Measurements on Mg3N2 (Ia-3) find a density of 2.704 g/cm³ (X-ray). With DFT (r2SCAN), we obtain for rhombohedral Mg3N2 (space group R-3c, rhombohedral) a ρ_calc of 2.804 g/cm3, a nearest-neighbor distance averaged over all atoms of 2.089 angstrom, a lattice parameter a of 5.386 angstrom, a c of 14.28 angstrom and an average distance between Mg and its 4 nearest neighbours of 2.145 angstrom. With DFT (r2SCAN), we obtain for triclinic ZnIn2S2Te2 (space group P1, triclinic) a ρ_calc of 4.992 g/cm3, a nearest-neighbor distance averaged over all atoms of 2.484 angstrom, a lattice parameter a of 5.716 angstrom, a b of 5.979 angstrom, a c of 7.169 angstrom and an average distance between Te and its 3 nearest neighbours of 2.751 angstrom. Calculations on tetragonal Sr2CaRuO6 (space group I4/m, tetragonal) with DFT-PBEsol yield a ρ_calc of 5.142 g/cm3, a lattice parameter a of 5.657 angstrom, a c of 8.322 angstrom and an average distance between Sr and its 12 nearest neighbours of 2.888 angstrom. With r2SCAN+rVV10, we obtain for monoclinic CaMgK2I6 (space group Pm, monoclinic) a ρ_calc of 3.848 g/cm3, a nearest-neighbor distance averaged over all atoms of 3.061 angstrom, a lattice parameter a of 8.564 angstrom, a b of 4.443 angstrom, a c of 10.41 angstrom and a lattice parameter β (conventional cell) of 100.1 deg. Calculations on monoclinic LuInO2F2 (space group Pc, monoclinic) with DFT (r2SCAN) yield a ρ_calc of 7.664 g/cm3, a nearest-neighbor distance averaged over all atoms of 2.166 angstrom, a lattice parameter a of 5.335 angstrom, a b of 5.380 angstrom, a c of 5.493 angstrom and a lattice parameter β (conventional cell) of 98.56 deg. With hybrid DFT (HSE06), we obtain for orthorhombic ordered Cs0.2K0.8Cl0.2I0.8 (space group Immm, orthorhombic) a ρ_calc of 3.052 g/cm3, a nearest-neighbor distance averaged over all atoms of 3.504 angstrom, a lattice parameter a of 5.037 angstrom, a b of 7.096 angstrom, a c of 25.34 angstrom and an average distance between Cs and its 6 nearest neighbours of 3.681 angstrom. Calculations on orthorhombic FrNa4Br5 (space group Immm, orthorhombic) with DFT-PBEsol yield a ρ_calc of 3.762 g/cm3, a nearest-neighbor distance averaged over all atoms of 2.968 angstrom, a lattice parameter a of 4.285 angstrom, a b of 6.635 angstrom, a c of 22.18 angstrom and a mean Na-site bond distance (CN = 6) of 3.106 angstrom. Calculations on tetragonal Cd2HgSe3 (space group P-4m2, tetragonal) with DFT (r2SCAN) yield a ρ_calc of 6.304 g/cm3, a nearest-neighbor distance averaged over all atoms of 2.659 angstrom, a lattice parameter a of 4.353 angstrom, a c of 18.41 angstrom and a mean Se-site bond distance (CN = 4) of 2.663 angstrom.